DFT results

| compound | space group | case | method | remark | result |
|---|---|---|---|---|---|
| the reaction SiCl* → Cl* + Si* on Si-terminated CoSi2(111) | - | - | rev-vdW-DF2 | not checked against measurements | reaction energy (each species adsorbed separately) 0.26 eV |
| H_O (one H on an O site) in amorphous In-Ga-Zn oxide with In:Ga:Zn = 1:4:1 | - | two H–Ga bonds (1.60 Å, 2.07 Å), first O neighbour of H at 2.62 Å, defect in the 0 charge state | r2SCAN meta-GGA | a learned potential made the glass | Bader charge of H -0.39 e |
| (100)-oriented Si₀.₅Ge₀.₅ (2×1 surface reconstruction, termination of 1 Cl/dimer atom) | - | one impact of a neutral 25 eV Ar atom, projectile launched perpendicular to the surface, aimed to miss chlorine at height 1.9 Å by 1.58 Å and silicon at depth 2.5 Å by 1.82 Å, 0 K substrate, negative depths lie above the highest host atom | r²SCAN molecular dynamics | the total energy wasn't well conserved; one trajectory, not a mean | kinetic energy of the projectile (at 1.2 fs) 25.02 eV; kinetic energy of the projectile (at 7.1 fs) 24.97 eV; kinetic energy of the projectile (at 13 fs) 24.37 eV; kinetic energy of the projectile (at 19.1 fs) 21.72 eV; kinetic energy of the projectile (at 24.4 fs) 17.83 eV; kinetic energy of the projectile (at 25.8 fs) 16.92 eV |
| Cu₂O(100) with bridging OH at an areal density of 5.6/nm², standing in for copper's native oxide | - | full inhibitor layer of 3-hexyne (bound by hexyne + H* → C6H11*), inhibitor coverage 2.8 nm⁻² (molecules), 1.43 nm² cell | r²SCAN+rVV10 | this layer may not form | mean length of the C-O bonds to the surface 1.35 Å; mean length of the C-Cu bonds to the surface 2.14 Å; mean Bader charge of a molecule's largest adsorbed fragment 0.57 e; change in the cell's dipole moment from the uninhibited surface (positive if its positive end points outward) 0.28 e Å |
| anatase TiO₂ (100) (bulk I41/amd, free-standing slab, 8 cation layers) | - | (2×1) surface cell of 72 Å², 4 HCl adsorbed per side | r²SCAN+rVV10 | not checked against measurements | surface energy (mean of both faces, relative to the crystal and free HCl at 0 K) -0.17 J/m²; energy change from the bare film (per HCl taken up, negative if favorable) -1.283 eV |
| (Ga2Al)≡N• dangling bond near the SiO₂/polar Al₀.₂₅Ga₀.₇₅N interfaces | - | in the Al₀.₂₅Ga₀.₇₅N, 1.1 Å away from interface 2 with SiO₂, nitrogen face (0001̄) | TASK | one site in one model; the same calculation in HSE06 failed its lab check on Si and SiC | transition level above valence band of Al0.25Ga0.75N (0/-1) 1.23 eV |
| InP | F-43m | 30° Shockley partial, Burgers vector 1/6⟨112⟩, line along ⟨110⟩, glide plane (111), core structure: glide set, unreconstructed, dipole array with cores 20 Å apart | r2SCAN meta-GGA | this method missed its lab check; the cell has little or no gap, so it may not be converged; the structures' cores lie at unlike spacings | core energy above that of the lowest structure in r2SCAN (mean of the In and P cores) 0.071 eV/Å |
| hawleyite (cadmium sulfide) | - | Ta-on-Cd substitution | HSE06 hybrid DFT | a further charge may be stable | highest stable charge 3 e; lowest stable charge 0.00 e |